wurtzite ZnO in P63mc, Ag on Zn's site next to In on Zn's site, charge +1, spin 1/2, about C1 symmetry, nucleus: Zn with 4 O at 1.96 to 1.99 Å, 3.06 Å from the atom with the most spin by HSE06 (remark: the isotropic part lacks core polarization) -> zinc-67 hyperfine interaction along the principal axis of weakest coupling -4.32 MHz, ⁶⁷Zn HFC tensor eigenvalue of intermediate magnitude -6.33 MHz, zinc-67 hyperfine interaction along the principal axis of strongest coupling -6.80 MHz